Calculated properties

When nickel incorporated on the aluminum sublattice (NiAl) in gallium aluminum arsenide (Ga7AlAs8) (#216) (alloy with an ordered atomic arrangement) is calculated with HSE06, the Ni–As nearest-neighbour bond length for charge 0 is 2.37 Å, the distance of the Ni atom from the lattice site, charge 0 is 0.07 Å, the Ni–As nearest-neighbour bond length for charge -1 is 2.40 Å, the distance of the Ni atom from the lattice site, charge -1 is 0.09 Å, the Ni–As nearest-neighbour bond length for charge -2 is 2.35 Å and the distance of the Ni atom from the lattice site, charge -2 is 0.08 Å.